DFT results

We ran r²SCAN on P substituting for S in PuS (space group Fm-3m) (1 in 16) and found that its density of states within about 0.4 eV of the Fermi level is 1.173 states/eV per atom, its spin polarisation near the Fermi level is 78.12 %, its net spin moment of the cell is 90 μB and its largest spin moment on one atom is 5.045 μB.